Computed values

monoclinic YLuCu2Te4 (P2/m) / DFT (PBEsol) / E_form -0.85 eV per atom
tetragonal Ca2VO4 (I4/mmm) / TM / E_form -2.90 eV per atom
monoclinic YNbS4 (P2/c) / r2SCAN meta-GGA / E_form -1.58 eV per atom
cubic Y2GaAl (Fm-3m) / r2SCAN meta-GGA / E_form -0.55 eV per atom